Computed values

When a 2D sheet of tantalum(IV) telluride (biaxial strain ε_∥ = +3%) is calculated with r²SCAN, the work function is 5.13 eV.
We ran PW91 on a 2D sheet of GeSSe (uniaxially strained in-plane by +2.4%, normal to a shortest lattice vector) (remark: doubtful) and found that its work function is 5.64 eV.
We ran revPBE on a 2D sheet of ZrVSe₄ (biaxial strain ε_∥ = +3.6%) and found that its work function is 5.67 eV.
We ran GGA-PBEsol on a 2D sheet of Ta₃SeS₅ (remark: doubtful) and found that its work function is 4.98 eV.
We ran RPBE on a 2D sheet of MoSeTe (biaxial strain ε_∥ = +4.5%) and found that its work function is 4.77 eV.
When a 2D sheet of iron thiogallate is calculated with PBE+rVV10L (remark: not the ground state), the work function is 4.30 eV.
We ran r²SCAN on a 2D sheet of WTaSe₄ and found that its work function is 5.60 eV.
We ran HSE on a 2D sheet of PbSiSe₂Te (remark: doubtful: this k-mesh is coarse for a metal) and found that its work function is 6.21 eV.
When a 2D sheet of ordered FeS₀.₅Se₀.₅ (+1.5% uniaxial strain along the shortest lattice vector) is calculated with r²SCAN (remark: doubtful: the k-mesh, or the interpolation on it, may be too coarse), the work function is 4.65 eV.
We ran r²SCAN on a 2D sheet of InAuSe₂ (remark: doubtful) and found that its work function is 4.46 eV.
When a sheet of HfMoSe2Te2 is calculated with HSEsol (remark: doubtful: this k-mesh is coarse for a metal), the work function is 5.17 eV.
When a sheet of NbSSe (-0.5% biaxial strain in its plane) is calculated with GGA-PBEsol (remark: doubtful), the work function is 5.65 eV.
When a 2D sheet of MoHfSe₄ is calculated with GGA-PBEsol, the work function is 5.66 eV.
We ran r²SCAN on a 2D sheet of FeMnBr₄ and found that its work function is 5.16 eV.
When a sheet of CuSnO2 (+1.5% biaxial strain in its plane) is calculated with DFT-LDA (remark: doubtful), the work function is 5.42 eV.
When a 2D sheet of HfSTe (biaxial strain ε_∥ = +1%) is calculated with WC (remark: doubtful), the work function is 4.70 eV.